Computed values

At the transition-state theory on r2SCAN+rVV10 level, the reaction MoF6 → MoF5* + F* at a full inhibitor layer of aniline (bound by aniline → C6H6N* + ½ H2; 2.6 per nm²) on bare Mo(110) (1.54 nm² cell, gas at 10 Pa) (remark: not checked against measurements; each molecule is taken to wait as the bound ion; the adsorbed precursor is ionized, so this holds only at about one per cell; the inhibitors move aside, over an unknown barrier; with estimated vibrations) shows a log10 of the prefactor of the reaction from the adsorbed state in s⁻¹ (400 °C) of 12.3 and a log10 of the rate constant of the reaction from the adsorbed state in s⁻¹ (400 °C) of 4.7.
At the transition-state theory on r2SCAN+rVV10 level, the reaction MoCl5 → MoCl4* + Cl* at a full inhibitor layer of octylphosphonic acid (bound by OctPO3H2 → OctPO3H2*; 4.5 per nm²), less one molecule per cell, on amorphous Al<sub>2</sub>O<sub>3</sub> with 7.2 OH/nm² (1.11 nm² periodic slab, gas held at 10 Pa) (remark: not checked against measurements; an unconfirmed saddle; one patch of a glass that a learned potential made; the reference layer relaxed to a lower form; the slab has a lower form; with estimated vibrations) shows a log10 of the prefactor of the reaction from the adsorbed state in s⁻¹ (400 °C) of 10.3 and a log10 of the rate constant of the reaction from the adsorbed state in s⁻¹ (400 °C) of -2.9.
At the transition-state theory on r2SCAN+rVV10 level, the reaction [C3H2N2]H* + Ru(EtCp)2 → [C3H2N2]Ru(EtCp)* + EtCpH (Ru(EtCp)2 = bis(ethylcyclopentadienyl)ruthenium) at a full inhibitor layer of imidazole (bound by imidazole → C3H3N2* + ½ H2; 6.1 per nm²) on bare Cu(111) slab (1.48 nm² periodic slab, gas held at 10 Pa) (remark: not checked against measurements; from a constrained structure, not a true saddle; with estimated vibrations) shows a log10 of the prefactor of the reaction from the adsorbed state in s⁻¹ (250 °C) of 13.9 and a log10 of the rate constant of the reaction from the adsorbed state in s⁻¹ (250 °C) of -35.9.
At the transition-state theory on r2SCAN+rVV10 level, the reaction MoO2Cl2 → MoO2Cl* + Cl* at a full inhibitor layer of butylphosphonic acid (bound by BuPO3H2 → PC4H10O3* + H*; 2.8 per nm²) on wurtzite CoO(0001) with 5.7 bridging OH per nm² (a model of cobalt's native oxide) (1.40 nm² cell, gas at 10 Pa) (remark: not checked against measurements; with estimated vibrations) shows a log10 of the prefactor of the reaction from the adsorbed state in s⁻¹ (400 °C) of 14.5 and a log10 of the rate constant of the reaction from the adsorbed state in s⁻¹ (400 °C) of 5.0.
According to transition-state theory on r2SCAN+rVV10, the reaction MoO2Cl2 → MoO2Cl* + Cl* at a full inhibitor layer of 1-octanethiol (bound by OctSH → C8H17S* + ½ H2; 5.6 per nm²) on bare TiN(100) slab (1.78 nm² periodic slab, gas held at 10 Pa) (remark: not checked against measurements; from a constrained structure, not a true saddle; its electronic state is in doubt; the top is only an upper limit; the top may be a constrained point on the way into the layer; with estimated vibrations) has a log10 of the prefactor of the reaction from the adsorbed state in s⁻¹ (400 °C) of 12.2.
At the transition-state theory on r2SCAN+rVV10 level, the reaction [C4H9S]* + AlEt3 → Et* + [C4H9S]AlEt2 (AlEt3 = triethylaluminium) at a full inhibitor layer of butanethiol (bound by BuSH → C4H9S* + ½ H2; 6.1 per nm²) on bare W(110) slab (1.48 nm² periodic slab, gas held at 10 Pa) (remark: not checked against measurements; an inhibitor lifts off the surface, over an unknown barrier; from a constrained structure, not a true saddle; with estimated vibrations) shows a log10 of the prefactor of the reaction from the adsorbed state in s⁻¹ (250 °C) of 10.1 and a log10 of the rate constant of the reaction from the adsorbed state in s⁻¹ (250 °C) of -29.2.
At the transition-state theory on r2SCAN+rVV10 level, the reaction [C4H7O]* + Ru(tmm)(CO)3 → [C4H7O]Ru(tmm)(CO)2* + CO (Ru(tmm)(CO)3 = tricarbonyl(trimethylenemethane)ruthenium) at a full inhibitor layer of butanal (bound by butanal → C4H7O* + ½ H2; 6.1 per nm²), less one molecule per cell, on bare Co(0001) slab (1.47 nm² periodic slab, gas held at 10 Pa) (remark: not checked against measurements; a structure isn't fully relaxed; from a constrained structure, not a true saddle; the reference layer relaxed to a lower form; with estimated vibrations) shows a log10 of the prefactor of the reaction from the adsorbed state in s⁻¹ (250 °C) of 12.5 and a log10 of the rate constant of the reaction from the adsorbed state in s⁻¹ (250 °C) of -29.1.
According to transition-state theory on r2SCAN+rVV10, the reaction Ru(acac)2(CO)2 → Ru(acac)(CO)2* + acac* (Ru(acac)2(CO)2 = bis(acetylacetonato)dicarbonylruthenium) at a full inhibitor layer of butanethiol (bound by BuSH → C4H9S* + ½ H2; 5.7 per nm²), less one molecule per cell, on bare Ru(0001) (1.57 nm² cell, gas at 10 Pa) (remark: not checked against measurements; from a constrained structure, not a true saddle; with estimated vibrations) has a log10 of the prefactor of the reaction from the adsorbed state in s⁻¹ (250 °C) of 11.4 and a log10 of the rate constant of the reaction from the adsorbed state in s⁻¹ (250 °C) of -26.9.
At the transition-state theory on r2SCAN+rVV10 level, the reaction O-[C5H13O2Si]* + MoCl5 → O-MoCl4* + [C5H13O2Si]Cl at a full inhibitor layer of trimethoxy(propyl)silane (bound by Si(nPr)(OMe)3 + H* → SiC5H13O2* + CH4O; 1.6 per nm²) on amorphous Ta2O5 with 4.7 OH per nm² (1.27 nm² cell, gas at 10 Pa) (remark: not checked against measurements; an unconfirmed saddle; one patch of a glass that a learned potential made; the slab has a lower form; with estimated vibrations) shows a log10 of the prefactor of the reaction from the adsorbed state in s⁻¹ (400 °C) of 13.2 and a log10 of the rate constant of the reaction from the adsorbed state in s⁻¹ (400 °C) of 0.1.
At the transition-state theory on r2SCAN+rVV10 level, the reaction Ru(C5H5)(CO)2* + H2 → RuH(CO)2* + CpH on amorphous WO3 with 4.1 OH per nm² (a model of tungsten's native oxide), carrying the product of O-H* + RuCpEt(CO)2 → O-Ru(C5H5)(CO)2* + C2H6 (1.46 nm² cell, gas at 10 Pa) (remark: not checked against measurements; a lower path may exist; one patch of a glass that a learned potential made; the precursor's own reaction is doubtful) shows a log10 of the prefactor of the reaction from the adsorbed state in s⁻¹ (250 °C) of 13.5 and a log10 of the rate constant of the reaction from the adsorbed state in s⁻¹ (250 °C) of -4.9.
According to transition-state theory on r2SCAN+rVV10, the reaction Ru(tmm)(CO)3 → Ru(tmm)(CO)2* + CO (Ru(tmm)(CO)3 = tricarbonyl(trimethylenemethane)ruthenium) at a full inhibitor layer of (3-aminopropyl)triethoxysilane (bound by APTES + H* → SiC7H18NO2* + C2H6O; 0.7 per nm²) on methyl-functionalized amorphous SiO<sub>2</sub> (model of SiOCH) with 2.8 Si-CH<sub>3</sub>/nm² and 1.4 OH/nm² (1.45 nm² periodic slab, gas held at 10 Pa) (remark: not checked against measurements; one patch of a glass that a learned potential made; the slab may have a lower form; with estimated vibrations) has a log10 of the prefactor of the reaction from the adsorbed state in s⁻¹ (250 °C) of 13.1 and a log10 of the rate constant of the reaction from the adsorbed state in s⁻¹ (250 °C) of -5.5.
According to transition-state theory on r2SCAN+rVV10, the reaction O-H* + Hf(NMe2)4 → O-Hf(NMe2)3* + HNMe2 (Hf(NMe2)4 = tetrakis(dimethylamido)hafnium) at a full inhibitor layer of butanethiol (bound by BuSH + OH* → C4H9S* + H2O; 5.8 per nm²), less one molecule per cell, on hexagonal La<sub>2</sub>O<sub>3</sub>(0001) surface with a hydroxyl density of 10.0 OH/nm² (1.20 nm² periodic slab, gas held at 10 Pa) (remark: not checked against measurements; from a constrained structure, not a true saddle; the slab has a lower form; the surface has many forms, and lower ones may exist; with estimated vibrations) has a log10 of the prefactor of the reaction from the adsorbed state in s⁻¹ (250 °C) of 7.2 and a log10 of the rate constant of the reaction from the adsorbed state in s⁻¹ (250 °C) of -39.7.
At the transition-state theory on r2SCAN+rVV10 level, the reaction Si-H* + Ru(PhEt)(Et-chd) → Si-Ru(Et-chd)(PhEt·H)* (Ru(PhEt)(Et-chd) = (1-ethyl-1,4-cyclohexadiene)(ethylbenzene)ruthenium) on H-terminated 4H-SiC(0001) (one H per surface Si atom) (0.98 nm² periodic slab, gas held at 10 Pa) (remark: this method missed its lab check on sticking probabilities; a higher saddle may lie on the way; a lower path may exist; crowded by its periodic images; on the hexagonally stacked one of this polytype's two terraces; with estimated vibrations) shows a log10 of the prefactor of the reaction from the adsorbed state in s⁻¹ (250 °C) of 13.8 and a log10 of the rate constant of the reaction from the adsorbed state in s⁻¹ (250 °C) of -9.7.
At the transition-state theory on r2SCAN+rVV10 level, the reaction Ru(EtCp)2 → Ru(EtCp)* + EtCp* (Ru(EtCp)2 = bis(ethylcyclopentadienyl)ruthenium) on aminated monoclinic HfO2(001), with 3.8 bridging NH2 and 3.8 bridging OH per nm² (1.06 nm² cell, gas at 10 Pa) (remark: this method missed its lab check on sticking probabilities; a lower path may exist; crowded by its periodic images; the slab has a lower form; with estimated vibrations) shows a log10 of the prefactor of the reaction from the adsorbed state in s⁻¹ (250 °C) of 13.2 and a log10 of the rate constant of the reaction from the adsorbed state in s⁻¹ (250 °C) of -17.4.
At the transition-state theory on r2SCAN+rVV10 level, the reaction [C4H9S]* + Ru(EtCp)2 → EtCp* + [C4H9S]Ru(EtCp) (Ru(EtCp)2 = bis(ethylcyclopentadienyl)ruthenium) at a full inhibitor layer of butanethiol (bound by BuSH → C4H9S* + ½ H2; 6.5 per nm²), less one molecule per cell, on bare NiAl(110) (0.92 nm² cell, gas at 10 Pa) (remark: not checked against measurements; a lower path may exist; an inhibitor lifts off the surface, over an unknown barrier; from a constrained structure, not a true saddle; the reference layer relaxed to a lower form; with estimated vibrations) shows a log10 of the prefactor of the reaction from the adsorbed state in s⁻¹ (250 °C) of 14.0 and a log10 of the rate constant of the reaction from the adsorbed state in s⁻¹ (250 °C) of -46.8.
According to transition-state theory on r2SCAN+rVV10, the reaction [C6H5N]H* + Hf(NMe2)4 → [C6H5N]Hf(NMe2)3* + HNMe2 (Hf(NMe2)4 = tetrakis(dimethylamido)hafnium) at a full inhibitor layer of aniline (bound by aniline → C6H6N* + ½ H2; 3.9 per nm²) on distorted cubic TaN(100), bare (1.54 nm² periodic slab, gas held at 10 Pa) (remark: not checked against measurements; from a constrained structure, not a true saddle; its electronic state is in doubt; the ideal slab's distortion is peculiar to this cell; with estimated vibrations) has a log10 of the prefactor of the reaction from the adsorbed state in s⁻¹ (250 °C) of 6.6 and a log10 of the rate constant of the reaction from the adsorbed state in s⁻¹ (250 °C) of -35.2.
At the transition-state theory on r2SCAN+rVV10 level, the reaction Ru(cymene)(chd·H)* + H2 → Ru(chd·H)(H2)* + cymene (with further changes of bonds) on Si(100)-(2×1), with one H on each dimer atom, carrying the product of Si-H* + Ru(cymene)(chd) → Si-Ru(cymene)(chd·H)* (1.18 nm² cell, gas at 10 Pa) (remark: not checked against measurements; a lower path may exist; the precursor's own reaction is doubtful; with estimated vibrations) shows a log10 of the prefactor of the reaction from the adsorbed state in s⁻¹ (250 °C) of 11.0 and a log10 of the rate constant of the reaction from the adsorbed state in s⁻¹ (250 °C) of 0.3.
According to transition-state theory on r2SCAN+rVV10, the reaction [C6H6N]* + Ru(tmm)(CO)3 → [C6H6N]Ru(tmm)(CO)2* + CO (Ru(tmm)(CO)3 = tricarbonyl(trimethylenemethane)ruthenium) at a full inhibitor layer of aniline (bound by aniline → C6H6N* + H*; 3.6 per nm²) on CoSi<sub>2</sub>(111) (bare, Si-Co-Si termination) (1.10 nm² periodic slab, gas held at 10 Pa) (remark: not checked against measurements; from a constrained structure, not a true saddle; with estimated vibrations) has a log10 of the prefactor of the reaction from the adsorbed state in s⁻¹ (250 °C) of 10.7 and a log10 of the rate constant of the reaction from the adsorbed state in s⁻¹ (250 °C) of -40.9.
According to transition-state theory on r2SCAN+rVV10, the reaction O-H* + Hf(NMe2)4 → O-Hf(NMe2)3* + HNMe2 (Hf(NMe2)4 = tetrakis(dimethylamido)hafnium) at a full inhibitor layer of acetylacetone (enol) (bound by Hacac + OH* → C5H7O2* + H2O; 2.5 per nm²), less one molecule per cell, on disordered RuO<sub>2</sub>/Ru(0001) with 3.8 OH nm⁻², a stand-in for ruthenium's native oxide (1.57 nm² periodic slab, gas held at 10 Pa) (remark: not checked against measurements; an unconfirmed saddle; one patch of a glass that a learned potential made; other bonds change too; with estimated vibrations) has a log10 of the prefactor of the reaction from the adsorbed state in s⁻¹ (250 °C) of 10.0, a log10 of the rate constant of the reaction from the adsorbed state in s⁻¹ (250 °C) of 10.8, a log10 of the reverse rate constant in s⁻¹ (250 °C) of 0.3 and a log10 of the reaction probability per collision (250 °C) of 0.0.
At the transition-state theory on r2SCAN+rVV10 level, the reaction PH2(tBu) → PH(tBu)* + H* (PH2(tBu) = (tert-butyl)phosphine) on Si0.5Ge0.5(100)-(2×1), with one Cl on each dimer atom (1.22 nm² cell, gas at 10 Pa) (remark: this method missed its lab check on sticking probabilities; a lower, reacted state exists; one random arrangement of the alloy; with estimated vibrations) shows a log10 of the prefactor of the reaction from the adsorbed state in s⁻¹ (250 °C) of 13.4 and a log10 of the rate constant of the reaction from the adsorbed state in s⁻¹ (250 °C) of 3.3.
At the transition-state theory on r2SCAN+rVV10 level, the reaction MoCl5 → MoCl4* + Cl* at a full inhibitor layer of butylphosphonic acid (bound by BuPO3H2 → PC4H10O3* + ½ H2; 4.8 per nm²) on bare Pt(111) (1.67 nm² cell, gas at 10 Pa) (remark: not checked against measurements; from a constrained structure, not a true saddle; the inhibitors move aside, over an unknown barrier; the top may be a constrained point on the way into the layer; with estimated vibrations) shows a log10 of the prefactor of the reaction from the adsorbed state in s⁻¹ (400 °C) of 13.6 and a log10 of the rate constant of the reaction from the adsorbed state in s⁻¹ (400 °C) of -4.4.
According to transition-state theory on r2SCAN+rVV10, the reaction Ru(EtCp)2 → Ru(EtCp)* + EtCp* (Ru(EtCp)2 = bis(ethylcyclopentadienyl)ruthenium) at a full inhibitor layer of (dimethylamino)trimethylsilane (bound by SiMe3(NMe2) → SiC5H14N* + ½ H2; 1.9 per nm²) on bare Ir(111) slab (1.59 nm² periodic slab, gas held at 10 Pa) (remark: not checked against measurements; a higher saddle may lie on the way; from a constrained structure, not a true saddle; the inhibitors move aside, over an unknown barrier; the top may be a constrained point on the way into the layer; with estimated vibrations) has a log10 of the prefactor of the reaction from the adsorbed state in s⁻¹ (250 °C) of 12.7 and a log10 of the rate constant of the reaction from the adsorbed state in s⁻¹ (250 °C) of -11.0.
According to transition-state theory on r2SCAN+rVV10, the reaction Hf(NMe2)4 → C8H23HfN4* + H* (by C-H scission; Hf(NMe2)4 = tetrakis(dimethylamido)hafnium) at a full inhibitor layer of aniline (bound by aniline → C6H6N* + ½ H2; 3.0 per nm²) on bare Rh(111) slab (0.99 nm² periodic slab, gas held at 10 Pa) (remark: not checked against measurements; r2SCAN+rVV10's magnetism here may be an artefact; with estimated vibrations) has a log10 of the prefactor of the reaction from the adsorbed state in s⁻¹ (250 °C) of 8.5 and a log10 of the rate constant of the reaction from the adsorbed state in s⁻¹ (250 °C) of -0.2.
At the transition-state theory on r2SCAN+rVV10 level, the reaction N-H* + Hf(NMe2)4 → N-Hf(NMe2)3* + HNMe2 (Hf(NMe2)4 = tetrakis(dimethylamido)hafnium) at a full inhibitor layer of octylphosphonic acid (bound by OctPO3H2 + NH2* → PC8H18O3* + NH3; 4.3 per nm²), less one molecule per cell, on a-Si<sub>3</sub>N<sub>4</sub> slab terminated by NH<sub>2</sub> (4.3 nm⁻²) and NH (4.3 nm⁻²) (1.16 nm² periodic slab, gas held at 10 Pa) (remark: not checked against measurements; from a constrained structure, not a true saddle; its edge-sharing tetrahedra may be unusually reactive; one patch of a glass that a learned potential made; the reference layer relaxed to a lower form; the slab has a lower form; with estimated vibrations) shows a log10 of the prefactor of the reaction from the adsorbed state in s⁻¹ (250 °C) of 8.6 and a log10 of the rate constant of the reaction from the adsorbed state in s⁻¹ (250 °C) of -39.8.